Crystal & Symmetry & Case & Theory & Result \\
\hline
Zr4TiC5 & C2/m & Na substituting for Zr (site 1 of 2), 1 in 12 & HSE06 & density of states within about 0.4 eV of the Fermi energy 0.257 states/eV per atom \\
triclinic Al2 Ga2 S1 Te5 & P1, No. 1 & - & PBEsol & volume 29.3 Å³/atom \\
trigonal Te6 Zr5 & P$\bar{3}$m1, No. 164 & P$_{\mathrm{Te}}$ defect (site 3 of 3), 1 out of 18 & r²SCAN+SOC & density of states within about 0.4 eV of the Fermi energy 0.555 states/eV per atom \\
orthorhombic Cu3 S4 Sb1 & Pmn2$_{1}$, No. 31 & Ti$_{\mathrm{Sb}}$ defect, 1 out of 4 & PBEsol & density of states within about 0.4 eV of the Fermi energy 0.358 states/eV per atom \\
rhombohedral Al1 Pd2 Sr1(11$\bar{2}$0) & R$\bar{3}$m, No. 166 & 8.7 Å thick film & r²SCAN & surface energy γ 1.08 J/m2 \\
monoclinic Hf4 S1 Se6 Te1 & Cm, No. 8 & two-dimensional crystal, 1-layer slab & HSE06+D3 & E$_{vac}$ − E$_{VBM}$ 5.65 eV \\
Hf1 Si1 & - & (001)-oriented film, thickness ≈ 8 Å, Ta substituted for the outermost Hf & PBEsol & work function 4.42 eV \\
tetragonal Ba2 Li1 Na1 Nb4 O12 & I4/mmm, No. 139 & - & SevenNet-l3i5 (machine-learned potential) & modulus of rigidity (Hill average) 82.14 GPa; VRH-averaged elastic modulus E 199.7 GPa; highest phonon frequency at q = 0 for the cell used in the calculation 671.7 cm⁻¹; VRH Poisson's ratio 0.216; v$_{L}$ (polycrystal) 6.532 km s⁻¹; polycrystalline transverse sound velocity 3.933 km s⁻¹ \\